Simulation summary

OH-terminated α-cristobalite SiO$_{2}$(101) with 4.9 single Si-OH groups per nm², band of the O-H stretch of weakly hydrogen-bonded OH bonded to Si (the lower in wavenumber of 2 such; 4 modes per cell) at the reacting site before the step O-H* + HfCp2Cl2 → O-Hf(C5H5)2Cl* + HCl, 1.6 nm² cell by r2SCAN+rVV10 (remark: such values missed their lab check in r2SCAN+rVV10; rough for a hydrogen-bonded group) → anharmonic vibrational frequency in the Morse approximation 3498 1/cm
β-Si$_{3}$N$_{4}$(0001) with surface densities of 6.0 nm⁻² for NH$_{2}$ and 6.0 nm⁻² for NH, band of the symmetric N-H stretch of hydrogen-bonded NH2 bonded to Si (one mode per cell) at the reacting site after the step Ru(chd)(CO)3 → Ru(chd)(CO)2* + CO (chd = 1,3-cyclohexadiene), 1.5 nm² cell by r2SCAN+rVV10 (remark: such values missed their lab check in r2SCAN+rVV10; the product may have lower forms; rough for a hydrogen-bonded group) → anharmonic vibrational frequency in the Morse approximation 3379 1/cm